Computed values

Q: What does DFT (LDA) give for rutile TiO2 ((111) film clamped to the lattice of WO2, space group C2/c, the ideal rutile cell's axes a ≤ b) (remark: not checked against measurements)?
A: The a-axis length is 4.716 Å, the length of lattice vector b is 4.716 Å, the unit-cell edge length c is 2.895 Å, the formula-unit volume is 32.11 Å³ and the largest deviation of α, β or γ from 90° is 3.5 deg.